First-principles data

A Ga atom (with a share of the trapped electrons; neighbours O at 1.91, 1.93 and 1.94 Å; nearest metal Ga at 2.65 Å; 1.49 Å from the defect) at an O vacancy (charge 0; the missing O was bonded to 2 Ga and 1 Zn; nearest metals Ga at 1.4 Å, Ga at 1.5 Å, Zn at 2.1 Å, Zn at 3.1 Å and Ga at 3.1 Å) in amorphous Ga-Zn oxide (Ga:Zn = 2:1) was studied in DFT (r2SCAN) (remark: such values missed their lab check; a learned potential made the glass), where its quadrupole coupling C_Q of ⁷¹Ga equals 24.5 MHz and its field-gradient asymmetry η equals 0.47.
Within r2SCAN+rVV10, the 6-cation-layer rutile (P42/mnm) TiO2(110) slab in vacuum (2×1 cell, bare, 2 Sc on Ti sites and 1 O vacancy per 38 Å² cell, dopants in the outermost cation layer) (remark: not checked against measurements) is found to have a solution energy (taking up bixbyite Sc2O3 and giving off rutile TiO2) of 0.755 eV per Sc and a change on doping in the vacuum-level step (face near the dopants minus far face) of -0.67 eV.
Within DFT (r2SCAN), Bi impurity at the fcc-Cu Σ13(431)[-111] STGB (solute swapped for a Cu atom 1.3 Å from the plane of the boundary, one per 0.98 nm² of boundary area) (remark: this method missed its lab check) is found to have a segregation energy from a substitutional site in bulk Cu (negative if bound) of -0.96 eV.
Within r2SCAN ΔSCF on r2SCAN+rVV10 geometries, a surface Ru atom (bonded to 9 Ru, and to P of the adsorbate; 1.1 Å below the adsorbate-free surface's top heavy atom) beside intact adsorbed PCl3 on Ru(0001) with one hcp-bound O atom per four top-layer Ru atoms (2×2 periodicity) (0.99 nm⁻² coverage) (remark: its lab check passed, but had no case like this; at best metastable, as a reacted form is lower) is found to have a core-level Ru 3d5/2 binding energy (from the Fermi level, calibrated to one measured line) of 279.60 eV, a core-level Ru 3d5/2 binding-energy shift (relative to the substrate's own line) of -0.39 eV, an initial-state part of the Ru 3d5/2 shift (relative to the substrate's own line) of -0.54 eV and a final-state (screening) part of the Ru 3d5/2 shift (relative to the substrate's own line) of 0.15 eV.
Within RPBE//r2SCAN+rVV10, the reaction O-H* + Ta(NMe2)5 → O-Ta(NMe2)4* + HNMe2 (first ligand exchange) on chlorinated α-Al2O3(0001), with 5.1 terminal Cl and 5.1 bridging OH per nm² (1.37 nm² cell) (remark: not checked against measurements) is found to have an adsorption energy before reaction (negative if bound) of 0.44 eV and a reaction energy (from the separated reactants to the separated products, at the best site found) of 1.50 eV.
An ordered monolayer of the alkyne C12H5F17 (C-H* + R-C≡CH → C-CH=CHR*, R = 1H,1H,2H,2H-perfluorodecyl) on H-terminated (111) face of diamond, one H on every top C atom (Γ = 3.04 molecules nm⁻², 1/cell) was studied in r2SCAN+rVV10 on rev-vdW-DF2 geometries (remark: not checked against measurements), where its reaction energy per molecule (from the uncoated surface and the gas, negative if favourable) equals -2.13 eV.
HF2⁻-mediated Si–O bond scission in aqueous SiF3-OZr(OH)3 (a molecular model of zirconium silicate) (3 additional explicit water molecules, 1 M etchant, associative pathway, not the lowest path found) was studied in ωB97M-V/SMD//B3LYP-D4 (remark: this method missed its lab check; the metal has fewer neighbors than in many solids, so may react far more easily than its film; the metal may hold too few waters; forms with a further bridge, which can be much lower, were left out), where its Gibbs energy barrier at 25 °C (largest rise from the reactants or any minimum reached first) equals 62.7 kJ/mol.
the reaction AlH(N(CH3)2)2* → Al(N(CH3)2)2* + H* on Al/Cu-terminated θ-CuAl2(101) was studied in harmonic transition-state theory on RPBE//rev-vdW-DF2, where its log10 of the forward rate constant in s⁻¹ (200 °C) equals 11.5, its log10 of the forward rate constant in s⁻¹ (300 °C) equals 12.1, its log10 of the forward rate constant in s⁻¹ (400 °C) equals 12.5, its log10 of the backward rate constant in s⁻¹ (300 °C, per site at unit coverages) equals 12.1 and its log10 of the reaction probability per collision from the gas (300 °C) equals -0.6.